DFT results

| Crystal | Space group | experiment | Theory | ΔEf [eV/atom] |
|---|---|---|---|---|
| Sr2ZrNbO6 | C2/m | - | r2SCAN meta-GGA | -3.31 |
| rhombohedral Lu₆O₁₂Te | No. 148 | - | GGA-PBEsol | -3.19 |
| hexagonal KAt (potassium astatide) | No. 194 | - | HSE06 hybrid DFT | -1.69 |
| rhombohedral Al₅Co₂Ni₂Ru | No. 160 | - | GGA-PBEsol | -0.63 |
| orthorhombic TaVW₆ | No. 65 | - | PET-OMat-S (machine-learned potential) | -0.07 |
| A15 Nb₃Pt | No. 223 | - | DFT-LDA | -0.42 |
| rhombohedral As₂Cs₃Li₃ | No. 166 | - | r2SCAN meta-GGA | -0.63 |
| stishovite (SiO2) | P42/mnm | formation enthalpy = -3.0207 eV/atom (stishovite, 298 K) | DFT-LDA | -3.15 |